First-principles data

compound	system	functional	remark	result
α-cristobalite SiO2(101) surface with 4.9 single silanol groups per nm²	N atom (in C6H17N2OZr; bonded to 2 C and Zr; one of 2 alike) of the adsorbed product of the step O-Zr(NEtMe)3* + H2O → O-Zr(NEtMe)2(OH)* + HNEtMe (earlier: Zr(NEtMe)4 binds at O-H and loses NEtMe as HNEtMe), coverage 0.61 per nm²	PBEsol ΔSCF on r2SCAN+rVV10 geometries	its lab check passed, but had no case like this; the product may have lower forms	EB(N 1s) (adsorbate-free surface E_vac = 0, calibrated to one experimental line) 402.92 eV
β-Si3N4(0001) with 6.0 NH2 and 6.0 NH per nm²	surface N atom (bonded to 2 H and Si, and to O of the adsorbate; level with the adsorbate-free surface's top heavy atom) beside adsorbed atomic O, coverage 0.67 per nm²	HSE06 ΔSCF on r2SCAN+rVV10 geometries	its lab check passed, but had no case like this; at best metastable, as a reacted form is lower	EB(N 1s) (adsorbate-free surface E_vac = 0, calibrated to one experimental line) 405.59 eV; N 1s CLS relative to the substrate component 5.15 eV
clean (100) facet of the cubic polymorph of TaN (distorted structure)	N atom (in C3H10NSi; bonded to H and Si, and to Ta of the surface) of reacted SiMe3(NHSiMe3) (split into C3H10NSi (on Ta) and C3H9Si (on Ta)), coverage 0.65 per nm²	PBEsol ΔSCF on r2SCAN+rVV10 geometries	its lab check passed, but had no case like this; the thin slab distorts; the surface is metastable, as it has a lower form; the slab is probably too thin, so it may be 0.4 eV off; other products may be lower	N 1s core-electron binding energy (CEBE) from EF on a scale anchored to one measured line 397.32 eV; N 1s CLS relative to the substrate component -1.31 eV
OH-terminated amorphous HfO2 (6.7 OH nm⁻²)	N atom (bonded to 2 C and Hf, and to Hf of the surface) of intact adsorbed HfCp(NMe2)3, coverage 0.84 per nm²	HSE06 ΔSCF on r2SCAN+rVV10 geometries	its lab check passed, but had no case like this; one small patch, and a learned potential made the glass; at best metastable, as a reacted form is lower; a bond of the surface opens	EB(N 1s) (adsorbate-free surface E_vac = 0, calibrated to one experimental line) 402.86 eV
bare Ru(0001)	N atom (bonded to 2 C and Si) of intact adsorbed SiH3(NiPr2), coverage 0.99 per nm²	r2SCAN ΔSCF on r2SCAN+rVV10 geometries	its lab check passed, but had no case like this; at best metastable, as a reacted form is lower	N 1s core-electron binding energy (CEBE) from EF on a scale anchored to one measured line 398.22 eV
Si(100)-(2×1), with one F on each dimer atom	N atom (bonded to 2 H and N, and to Si of the surface) of intact adsorbed N2H4, coverage 0.85 per nm²	HSE06 ΔSCF on r2SCAN+rVV10 geometries	-	EB(N 1s) (adsorbate-free surface E_vac = 0, calibrated to one experimental line) 407.31 eV
bare Ir(111) slab	N atom (bonded to 2 N, and to Ir of the surface) of intact adsorbed benzotriazole, coverage 0.98 per nm²	r2SCAN ΔSCF on r2SCAN+rVV10 geometries	its lab check passed, but had no case like this	N 1s core-electron binding energy (CEBE) from EF on a scale anchored to one measured line 399.22 eV
bare Mo(110) slab	N atom (in C2H5N; bonded to 2 C, and to 2 Mo of the surface) of the adsorbed product of the step NMe2* → MeN=CH2* + H* (earlier: NMe2 is adsorbed alone), coverage 0.89 per nm²	PBEsol ΔSCF on r2SCAN+rVV10 geometries	its lab check passed, but had no case like this; the product may have lower forms	N 1s core-electron binding energy (CEBE) from EF on a scale anchored to one measured line 398.62 eV